When interstitial H near the interface of nitrided SiO2 on 4H-SiC(11-20) (4.9 Å into the amorphous SiO2 from interface 2, bonded to 1 O at charge +1, bonded to 1 Si at charge -1) is calculated with HISS (remark: one site in one model; its depth differs with its charge; the same calculation in HSE06 missed its lab check), the thermodynamic transition level ε(+1/-1) relative to the 4H-SiC valence band maximum is 2.49 eV.